DFT results

## clean Si(001)-(2×1) surface, band of the antisymmetric C-H stretch of CH3 bonded to Si (2 modes per cell) at the reacting site after the step SiH3CH3(g) → SiH2CH3* + H* (at the two atoms of one dimer (bare Si and bare Si)), 2.4 nm² cell
rev-vdW-DF2 results
remark: the product may have lower forms
d_avg of the bonds involved in the stretching mode: 1.102 Å

## β-Si3N4(0001) with 6.0 NH2 and 6.0 NH per nm², band of the antisymmetric Si-N stretch of NH bonded to two Si (mixed with the bend of NH bonded to two Si; one mode per cell) at the reacting site after the step N-H* + MoCl5 → N-MoCl4* + HCl, 1.5 nm² cell
DFT (PBEsol) results
remark: the product may have lower forms
d_avg of the bonds involved in the stretching mode: 1.717 Å

## amorphous SiO2 with 4.1 OH/nm², band of the Si-O stretch of OH bonded to Si (mixed with the motion of the slab's own bonds; one mode per cell) at the reacting site after the step O-H* + SiMe3Cl → O-SiMe2Cl* + CH4, 1.5 nm² cell
DFT (PBEsol) results
remark: one small patch, and a learned potential made the glass; the product may have lower forms
d_avg of the bonds involved in the stretching mode: 1.638 Å